optB88-vdW predicts that monoclinic ordered Ba0.25Sr0.5Ca0.25Te [No. 10] (remark: doubtful) has a conduction-band effective mass of 0.36 m_0.
HSEsol gives Mn3Co2PtNi2 [Fmm2] (-1.2% biaxial strain in the (001) plane) (remark: doubtful: the run may have ended in a false, metastable or unconverged electronic or spin state) a magnetization M of 0.0 μ_B/atom.
HSE predicts that monoclinic Tl2ScLuSe4 [No. 10] has a calculated min. direct gap of 1.601 eV.
AM05 gives monoclinic Bi2SSe2 [No. 12] an atomic volume of 30 Å^3/atom.
HISS predicts that pyrite platinum dinitride (remark: doubtful) has a conduction-band effective mass of 0.74 m_0.
HSE gives triclinic CuAg2PO4 [No. 1] (ε_[001] = -0.8%, uniaxial) a conduction-band effective mass of 0.63 m_0.
HSE predicts that monoclinic Ni2Ca3Sr2 [No. 12] has an elastic Debye temperature θD of 203.7 K.
rMS-RPBEl predicts that tetragonal Zn5RuSc [No. 123] (in the unit cell of ScRuAl5) has an average DOS within approximately ±0.2 eV of the Fermi level of 0.660 states/eV per atom.
r²SCAN gives rhombohedral PrKO2 [No. 166] a magnetization M of 0.5 μ_B/atom.
EAM (force field) gives orthorhombic Al3MoTi2 [No. 65] an atomic volume of 17 Å^3/atom.
DFT-LDA gives PtSe2 [R-3m] an incompressibility of 55 GPa.
SevenNet-l3i5 (machine-learned potential) predicts that cubic Zn9Se8 [No. 225] has a formation enthalpy of -0.5 eV atom⁻¹.